tetragonal BaRh₄Sn₆ in I-42m; DFT (r2SCAN); electronic DOS in a window of about ±0.4 eV centered on the Fermi energy 0.298 states/eV per atom